Formula & Space group & Case & Theory & Result \\
\hline
SrO$_3$ & #41 & +3% shear strain between [100] and [010] & DFT-PBEsol & frequency of the lowest Γ-point optical mode (negative values denote imaginary frequencies) 58.17 1/cm; direction-averaged optical dielectric constant 3.105; directionally averaged long-wavelength refractive index 1.762 \\
ordered Ga$_{0.8}$Al$_{0.2}$P$_{0.8}$As$_{0.2}$ & #119 & - & DFT-HSE06 & frequency of the lowest Γ-point optical mode (negative values denote imaginary frequencies) 74.67 1/cm \\
BeCd$_3$Se$_4$ & #121 & - & DFT-PBEsol & frequency of the lowest Γ-point optical mode (negative values denote imaginary frequencies) 47.74 1/cm \\
In4B2As3Sb3 & P3m1 & - & PET-MAD-S 1.6 (machine-learned potential) & frequency of the lowest Γ-point optical mode (negative values denote imaginary frequencies) 22.15 1/cm \\
Zn3SSeTe & Cm & +3.38% shear deformation between [001] and [010] & DFT-PBEsol & frequency of the lowest Γ-point optical mode (negative values denote imaginary frequencies) 59.46 1/cm \\
Sr$_2$LaBiO$_6$ & #148 & on the lattice of Ca2LaBiO6 & DFT-PBEsol & frequency of the lowest Γ-point optical mode (negative values denote imaginary frequencies) 70.05 1/cm \\
cubic TiC & - & +1% uniaxial strain along [111] & GFN1-xTB (tight binding) & frequency of the lowest Γ-point optical mode (negative values denote imaginary frequencies) 374.6 1/cm \\
CaZnOS & #186 & +1.5% uniaxial strain along [11-20], other dimensions held & DFT-r2SCAN & frequency of the lowest Γ-point optical mode (negative values denote imaginary frequencies) 66.45 1/cm; direction-averaged optical dielectric constant 4.432; directionally averaged long-wavelength refractive index 2.105 \\